Cd-Te bond breaking by acid hydrolysis (H3O⁺, aqueous) in the Cd(OH)(H2O)2-TeH cluster model of CdTe, hydrolysis in 1 M etchant with 3 extra explicit solvent waters by ωB97M-V/C-PCM//B3LYP-D4 (remark: this method missed its lab check; the metal has fewer neighbors than in many solids, so may react far more easily than its film; the metal may hold too few waters; ωB97M-V's barriers on metals are below measured ones) -> free energy of activation ΔG_act (25 °C, max. rise from reactants or any prior minimum) 42.3 kJ mol⁻¹, log₁₀(k_TST/s⁻¹) per bond (25 °C, [etchant] = 1 M) 5.4